bare Mo(110), surface Mo atom (bonded to 10 Mo, and to F of the adsorbate; level with the adsorbate-free surface's top heavy atom; one of 3 alike) beside reacted CF2 (split into CF (on Mo) and F (on Mo)), coverage 0.89 per nm² by PBEsol ΔSCF on r²SCAN+rVV10 geometries (remark: its lab check passed, but had no case like this; other products may be lower) -> core-level Mo 3d5/2 binding energy (from the Fermi level, calibrated to one measured line) 227.82 eV, core-level Mo 3d5/2 binding-energy shift (relative to the substrate's own line) -0.08 eV